First-principles data

Q: What does transition-state theory on optB88-vdW//r2SCAN+rVV10 give for bis(ethylcyclopentadienyl)ruthenium adsorbed on a full inhibitor layer of (dimethylamino)trimethylsilane (bound by SiMe3(NMe2) + H* → SiC3H9* + C2H7N; 2.5 per nm²), less one molecule per cell, on amorphous HfO2 surface with an OH density of 6.7 nm⁻² (1.19 nm² surface unit cell, gas-phase pressure of 10 Pa) (remark: not checked against measurements; one patch of a glass that a learned potential made; with estimated vibrations)?
A: The log10 of the equilibrium fractional coverage by the intact molecule, ignoring reactions (250 °C) is -2.5.

Q: What does PBEsol on r2SCAN geometries give for Ir on W's site in amorphous W2N (mean over sites) (remark: not checked against measurements; a learned potential made the glass; some hops differ from the host atom's; some hops end in hardly any well; sites were chosen for an easy hop of the host's atom)?
A: The activation energy of the vacancy hop relative to W's own (barrier difference less binding) is -0.01 eV.